orthorhombic InS; HSE06 (remark: doubtful: it relaxed to a cell whose proportions differ from the given one's by over 8%); calculated largest gap near E<sub>F</sub> 2.560 eV; calculated highest occupied to lowest unoccupied eigenvalue gap 2.560 eV [expt.: band gap 2.07 eV (β, orthorhombic, indirect)]
AgCl<sub>6</sub>CoRb<sub>2</sub> (space group Fm-3m, #225), gold atom occupying a cobalt lattice site (AuCo), 1 out of 4; HSE06 (remark: doubtful); calculated largest gap near E<sub>F</sub> 0.975 eV; net spin magnetic moment per cell 4 μ_B
GaIn<sub>5</sub>S<sub>3</sub>Se<sub>3</sub> (space group P3m1, #156); r²SCAN+rVV10; calculated largest gap near E<sub>F</sub> 0.944 eV; calculated highest occupied to lowest unoccupied eigenvalue gap 0.944 eV
Au<sub>3</sub>Se<sub>4</sub>V (space group P-43m, #215); LDA; calculated largest gap near E<sub>F</sub> 0.439 eV; calculated highest occupied to lowest unoccupied eigenvalue gap 0.439 eV
Ge9Si7 (space group R3m); HSE06; calculated largest gap near E<sub>F</sub> 0.912 eV; calculated highest occupied to lowest unoccupied eigenvalue gap 0.912 eV
AuPSe<sub>4</sub> (space group P-1, #2), arsenic atom occupying a phosphorus lattice site (AsP), 1 out of 6; HSE06+D3(BJ); calculated largest gap near E<sub>F</sub> 1.525 eV; calculated highest occupied to lowest unoccupied eigenvalue gap 1.525 eV
F<sub>6</sub>LiRu (space group P312, #149), neutral fluorine vacancy defect (VF), calculated in a cell of 24 atoms; HSE06 (remark: doubtful); calculated largest gap near E<sub>F</sub> 1.588 eV
ordered Mg<sub>0.5</sub>Cd<sub>0.5</sub>Se (space group Cm, #8); r²SCAN+D4; calculated largest gap near E<sub>F</sub> 2.103 eV; calculated highest occupied to lowest unoccupied eigenvalue gap 2.103 eV
P<sub>2</sub>Rb<sub>2</sub>Se<sub>6</sub>Zn (space group P-1, #2); r2SCAN; calculated largest gap near E<sub>F</sub> 2.133 eV; calculated highest occupied to lowest unoccupied eigenvalue gap 2.133 eV
RbCrSe2 (space group P-3m1), Cl substituting for Se, 1 in 18; HSE06; calculated largest gap near E<sub>F</sub> 0.716 eV; net spin magnetic moment per cell 28 μ_B; largest atomic spin magnetic moment 3.491 μ_B
ordered CdSe<sub>0.125</sub>Te<sub>0.875</sub> (space group R3m, #160), neutral tellurium vacancy defect (VTe) (site 7 of 7), calculated in a cell of 48 atoms; M05; calculated largest gap near E<sub>F</sub> 2.160 eV; calculated highest occupied to lowest unoccupied eigenvalue gap 2.160 eV
MgZnO2 (space group P-421m), neutral Mg vacancy (site 2 of 2), 32-atom cell; HSE06 (remark: doubtful); calculated largest gap near E<sub>F</sub> 1.668 eV [expt.: Mg0.5Zn0.5O (alloy): band gap 4.5 eV (film, metastable solid solution)]